DFT results

At the mBJ level, smithsonite (zinc carbonate) ((10-10)-plane biaxial strain: +1.5%) shows an electron effective mass of 0.87 m_0.
According to DFT (PBEsol), RbAgIn2Br8 (#2) (remark: doubtful) has a harmonic average of the effective mass of holes over crystal directions of 1.536 m_0.
According to DFT (PBE), HfGeSi2O8 (P3m1) has an atomic volume of 21.2 A^3/atom.
At the DFT (PBEsol) level, ordered In0.25Ga0.5Al0.25Sb (#25) (at 4 gigapascals) shows an atomic volume of 28.1 A^3/atom.
At the PET-OMat-S (machine-learned potential) level, TiHfCN (#123) (biaxially strained by +2% in the (001) plane, cell otherwise fixed) (remark: without LO-TO splitting) shows a highest Γ-point phonon frequency of 567 cm⁻¹.
According to SevenNet-l3i5 (machine-learned potential), In8N7P (#8) has an atomic volume of 17.2 A^3/atom.
At the DFT (LDA) level, Sn4C3Ge (#25) shows a computed electronic band gap of 0.00 eV.
According to DFT (PBEsol), infinite-layer CaFeO2 (#123) has a N(E) within ~0.2 eV of E_F of 0.453 states/eV per atom, a mean Fermi velocity ⟨v_F⟩ of 3.599 10⁵ m/s, a spin polarisation in the vicinity of the Fermi level of -62.17 % and a largest local spin magnetic moment μ_spin of 2.843 μ_B.
According to DFT (PBEsol), VSi3 (#223) (at the lattice parameters of VGe3) has a magnetic moment per atom of 0.34 μB/atom.
According to DFT (r2SCAN), HfTi3 (P-6m2) has an atomic volume of 18.6 A^3/atom.
At the PBE+D3(BJ) level, Al2B2N3As (#156) shows a N(E) within ~0.2 eV of E_F of 0.077 states/eV per atom.
According to DFT (LDA), BaSrZr2O6 (P4/mmm) (+2.25% shear strain between [100] and [001]) has a computed smallest direct gap of 3.300 eV.
According to DFT (PBEsol), antiperovskite Fe3NiN (+1.5% [110] uniaxial strain) has a spin polarisation in the vicinity of the Fermi level of -46.03 %, a largest local spin magnetic moment μ_spin of 2.291 μ_B, an energy relative to the unstrained structure of 1.271 meV per atom and a σ_uniaxial (tensile > 0) of 3.071 GPa.
At the PET-OMAD-S (machine-learned potential) level, ordered Ga0.5In0.5P0.5Sb0.5 (#25) ((001)-plane biaxial strain: -1%) shows an atomic volume of 26.5 A^3/atom.
According to rev-vdW-DF2, PbZnS2 (#156) has an atomic volume of 26.0 A^3/atom.
At the PBE0 level, ordered Sc0.5Ga0.5N (#156) shows a computed smallest direct gap of 3.878 eV.
According to DFT (r2SCAN), C14 ZrMn2 (P63/mmc) (+1.5% uniaxial strain along [11-20]) (remark: doubtful) has a magnetic moment per atom of 0.58 μB/atom.
According to HSE06@PBE, ordered Ge0.3Si0.7 (#8) (-1.6% [010] uniaxial strain) has a computed smallest direct gap of 1.247 eV.
At the DFT (LDA) level, ScIn2GaN4 (C2/m) shows an electron effective mass of 0.13 m_0.
At the PET-MAD-S 1.6 (machine-learned potential) level, ordered Sc0.5In0.5N (#12) shows a formation energy per atom of -1.06 eV per atom.
At the r²SCAN+D3(BJ) level, MoSTe (#160) (+2% strain along [1-100], no Poisson relaxation) shows an energy relative to the unstrained structure of 4.463 meV per atom and a σ_uniaxial (tensile > 0) of 3.318 GPa.
At the DFT (PBEsol) level, HfGeTi2O8 (#3) ((001)-plane biaxial strain: +2.4%) shows an atomic volume of 12.0 A^3/atom.
According to SevenNet-0 (machine-learned potential), Pb3SnSe4 (#123) has a Hill shear modulus of 18.46 GPa, a VRH Young's modulus of 48.25 GPa, a C11 of 65.62 GPa, a C12 of 45.90 GPa, a C13 of 13.19 GPa and a C33 of 98.71 GPa.
At the vdW-DF2 level, Ba3TiO5 (#140) ((110)-plane biaxial strain: +0.5%) (remark: doubtful) shows a harmonic average of the effective mass of holes over crystal directions of 1.375 m_0.